Computed values

Q: What does DFT-PBEsol give for BaLa2Co (10-10) (#164) (10.5 Å film)?
A: The DOS near E_F (about ±0.2 eV) is 1.151 states/eV per atom.

Task: estimate the WC result for Au_Cu (site 1 of 3) in Ca2Cu4Ga3Si (#115) (25% Au) (remark: doubtful).
Answer: DOS near E_F (about ±0.4 eV) 0.396 states/eV per atom

Q: What does DFT-PBEsol give for SrRhZn (#62)?
A: The computed band gap is 0.00 eV.

Q: What does PET-OMat-S (machine-learned potential) give for Bi_S (site 3 of 3) in hexagonal Ga2S3 (#169) (1 in 18)?
A: The ΔE_sub is 1.78 eV.

Q: What does DFT-HSE06 give for Ti_Zr (site 2 of 2) in SrHfZr2N4 (#160) (1 in 8)?
A: The DOS near E_F (about ±0.4 eV) is 0.210 states/eV per atom.

Q: What does DFT (LDA) give for CaY2Au2CuIn3 (110) (#38) (7.1 Å film)?
A: The E_vac − E_F is 3.11 eV.

Task: estimate the DFT-r2SCAN result for AgCu9 (100) (#12) (4.0 Å film).
Answer: γ_surf 1.83 J m-2

Q: What does LDA+U give for K2CoF2Br2 (#12)?
A: The computed largest E_g near the Fermi energy is 2.209 eV and the computed E_LUMO − E_HOMO is 2.209 eV.

Task: estimate the DFT-HSE06 result for a (110)-oriented film of BaSrIn (about 14 Å thick, with La for the outermost Ba).
Answer: E_vac − E_F 3.00 eV

Task: estimate the DFT (LDA) result for a two-dimensional (2D) nanosheet of VPt3S2Se6 (#6) (1 layer).
Answer: maximum local spin moment 1.094 μ_B

Task: estimate the DFT-HSE06 result for P substituting for N in Ta3Ga2N (P4132) (25% P) (remark: doubtful: the average over energy may be far from the value at the Fermi level itself, and can even change the other way).
Answer: DOS near E_F (about ±0.4 eV) 0.326 states/eV per atom

Q: What does optB88-vdW give for La2CoPtO6 (010) (#14) (5.8 Å film)?
A: The magnetic moment per atom is 0.30 μB per atom.